Computed values

| Compound | Symmetry | Method | Remark | Result |
|---|---|---|---|---|
| Si3CGe2 | Cm | GGA-PBEsol | - | volume per atom 17.1 Å³/atom |
| Na3Li2F5 | R-3m | GGA-PBE | doubtful: it includes the strain energy of another functional's geometry | enthalpy of formation -2.89 eV per atom |